DFT results

an independent-particle absorption spectrum (r²SCAN, shifted to HSE06's gap) predicts that cesium hexabromotitanate in Fm-3m has an ion-clamped dielectric constant within the independent-particle approximation (IPA) of 3.84, an Abbe number V_d of 6.9, a spread of the absorption onset energy E_onset between polarisations of 0.00 eV and a calculated absorption onset offset E_onset − E_g of 0.17 eV.
r²SCAN predicts that WPt intermetallic in P4/mmm has a theoretical density of 20.60 g/cm3, an E_hull (compound itself excluded from the hull) of 99 meV atom⁻¹, an atomization energy per atom of 6.98 eV atom⁻¹ and a density of states at the Fermi level of 0.67 per eV per atom.
GGA-PBEsol gives boric oxide-II a calculated E_g of 8.41 eV. Experiment gives B2O3 (phase not stated) a band gap of 9.0 eV.
r²SCAN predicts that AgMoO2(AsO4) in Pnma has an E_hull (compound itself excluded from the hull) of 7 meV atom⁻¹.
r²SCAN gives LuPd2Au in I4/mmm a theoretical density of 14.03 g/cm3, an E_hull (compound itself excluded from the hull) of 28 meV atom⁻¹, an atomization energy per atom of 4.88 eV atom⁻¹ and a density of states at the Fermi level of 0.23 per eV per atom.
optB86b-vdW predicts that the thallium calcium iodide TlCaI3 in Cmcm has a calculated E_g of 3.17 eV.
r²SCAN gives YNi2 intermetallic in Fd-3m a mean absorption cross section per unit volume of a small sphere in water at wavelengths from 700 to 1350 nm of 4.2 μm² per μm³ and a mean absorption cross section per unit volume of a small sphere in water at wavelengths from 400 to 700 nm of 14.8 μm² per μm³.
vdW-DF3-opt2 gives LiMoN2H in P3m1 an average volume per atom of 9.6 Å³/atom.
r²SCAN predicts that the indium niobium sulfide InNbS2 in P-6m2 has a √⟨v_F²⟩ of 4.59 10⁵ m/s.
r²SCAN+rVV10 gives Cs3BP2 in C2/c an E_f of -0.59 eV atom⁻¹.
r²SCAN gives Sr7Mg in P4/mmm a magnetic moment per atom of 0.00 μB per atom.
HSE06+D3 predicts that yttrium trichloride in P6_3/mmc has a calculated direct band gap of 4.55 eV, a theoretical density of 2.63 g/cm3 and an E_hull (compound itself excluded from the hull) of 111 meV atom⁻¹. As measured, YCl3 (C2/m) has a density of 2.67 g/cm³.
r²SCAN gives the platinum lead silicide Pt5PbSi in P4/mmm a theoretical density of 17.46 g/cm3, an atomization energy per atom of 5.54 eV atom⁻¹ and a density of states at the Fermi level of 0.16 per eV per atom.
r²SCAN gives the lead niobium selenide PbNb5Se8 in C2/m (remark: the magnetic order is undecided) a magnetic moment per atom of 0.02 μB per atom.
a calculation of effective masses (r²SCAN on HSE06+D3's structure, without spin-orbit coupling) predicts that LaHgI5 in C2/m has a minimum eigenvalue of the hole effective-mass tensor of 0.73 m_e, a highest hole effective mass in any crystal direction of 2.10 m_e, an energy separation to the next band at the valence band maximum of 0.31 eV, a minimum energy separation to the next conduction band for states near the CBM of 0.42 eV, a smallest separation ΔE_min to the next band for near-edge hole states of 0.07 eV and an energy of the lowest opposite-spin conduction state above the conduction band minimum of 0.00 eV.
r²SCAN, from the optical spectrum gives ScMgPt2 intermetallic in Fm-3m a free-carrier plasma frequency ω_p of 7.57 eV.
HSE gives the sodium indium telluride NaInTe in Cmcm a calculated direct band gap of 0.46 eV and a calculated electronic band gap E_g with SOC included of 0.32 eV.
r²SCAN gives V2Ru intermetallic in I4/mmm an e-ph-limited resistivity at room temperature, minimised over current direction of 10.43 micro-ohm cm.
GGA-PBEsol gives the barium tin telluride BaSnTe2 in R-3m a magnetic moment per atom of 0.00 μB per atom.
r²SCAN predicts that the sodium strontium zinc hydride NaSrZn2H2 in R3m has a magnetic moment per atom of 0.00 μB per atom.
perturbation theory for the dielectric response (r²SCAN) gives KGeBrF2 in P2_1/m an ε_∞ (polaron model input) of 2.90.
r²SCAN+rVV10 gives potassium germanium triiodide in P2_1 a magnetic moment per atom of 0.00 μB per atom.
r²SCAN+rVV10 gives the rubidium potassium zinc fluoride Rb2KZn2F7 in I4/mmm (remark: without LO-TO splitting) a highest optical phonon frequency at Γ of 461 1/cm.
r²SCAN+rVV10 predicts that sodium fluoborate in I4_1/a has a theoretical density of 2.93 g/cm3 and an atomization energy per atom of 5.02 eV atom⁻¹. In the lab, NaBF4 (orthorhombic, Cmcm) shows a density of 2.47 g/cm³.